Formula & Symmetry & System & Method & Remark & Isotropic part of the ¹⁷O hyperfine tensor [MHz] & Anisotropic ¹⁷O hyperfine coupling constant b (A∥ = a + 2b) [MHz] & ¹⁷O C_Q [MHz] & Voronoi atomic spin population ρ [electrons] \\
\hline
monoclinic HfO2 & P21/c & Ca on Hf's site next to Zr on Hf's site, charge -1, spin 1/2, about C1 symmetry, nucleus: O with 2 Hf at 2.04 to 2.12 Å, 1 O at 2.13 Å and 1 Ca at 2.36 Å, with the most spin & PBEsol on HSE06 geometries & this charge is never the stable one & -28.1 & -78.6 & -8.10 & 0.508 \\
corundum (Al2O3) & - & Ir_Al, charge +1, spin 1/2, about C3 symmetry, nucleus: O with 3 Al at 1.88 to 2.07 Å and 1 Ir at 1.99 Å, 1.99 Å from the atom with the most spin, mean of 3 alike & DD-PBE0 on HSE06 geometries & - & -2.88 & -5.83 & -4.22 & 0.029 \\